First-principles data

Compound; Case; Functional; Remark; Initial-state In 1s binding-energy shift (relative to its element's mean in the defect-free film) [eV]; Initial-state In 1s binding-energy shift (relative to the same atom without the defect) [eV]
amorphous InGaZnO4 of low density (4.75 g/cm³); "In atom (bonded to 4 O; 3.19 Å from the defect) at an O vacancy (charge 0; the missing O was bonded to 1 In and 1 Ga; nearest metals In at 1.6 Å, Ga at 1.6 Å, In at 3.2 Å, Zn at 3.6 Å and Ga at 3.8 Å)"; r²SCAN; "not checked against measurements; a learned potential made the glass; with the core hole its sign may differ"; 0.16; -0.01